First-principles data

A defect pair of a La-for-Hf substitution and an In-for-Hf substitution in baddeleyite-type HfO$_2$ was studied in DFT-HSE06 (remark: the host may rearrange around In_Hf–La_Hf(+2)), where its magnetic moment (q = +2) equals 2 μ_B.